Within RPBE, diffusion of the Ni self-interstitial along the coincidence interface of Si-terminated NiSi2(111) with O-terminated α-quartz SiO2(0001) (matched at 7:4 surface cells, rotated by 19.1°, SiO2 strained by 2.4% and 2.4%) (remark: the same calculation in r2SCAN missed its lab check; an idealized interface) is found to have an E_segr vs the same defect in bulk NiSi2 (<0 = bound) of -1.41 eV.